DFT results

We ran DFT (r2SCAN) on Ca2Pd6Ge (P-3m1) and found that its states at the Fermi level is 0.29 per eV per atom.
We ran DFT (r2SCAN) on Fe5Rh (Cmmm) and found that its states at the Fermi level is 0.48 per eV per atom.
When BaAuAl2 (Cmcm) is calculated with DFT (r2SCAN), the states at the Fermi level is 0.41 per eV per atom.
We ran DFT (r2SCAN) on HfZr2Cu4Si4 (Immm) and found that its states at the Fermi level is 0.43 per eV per atom.
We ran r2SCAN+rVV10 on K3Pu3SnS8 (R-3m) and found that its states at the Fermi level is 0.44 per eV per atom.
When Yb4As2O (I4/mmm) is calculated with DFT (r2SCAN), the states at the Fermi level is 0.14 per eV per atom.
We ran DFT (r2SCAN) on YNi4Sn6 (I-42m) and found that its states at the Fermi level is 0.46 per eV per atom.
When ScZr5N4 (C2/m) is calculated with DFT (r2SCAN), the states at the Fermi level is 0.39 per eV per atom.
When Y2Sc2BCl5 (C2/m) is calculated with DFT (r2SCAN), the states at the Fermi level is 0.37 per eV per atom.
When PuRuAsH2 (Cmcm) is calculated with DFT (r2SCAN), the states at the Fermi level is 0.51 per eV per atom.
We ran DFT (r2SCAN) on Sc12Pd6Bi (Im-3) and found that its states at the Fermi level is 0.51 per eV per atom.
When Zr6PdAl2 (P-62m) is calculated with DFT (r2SCAN), the states at the Fermi level is 0.99 per eV per atom.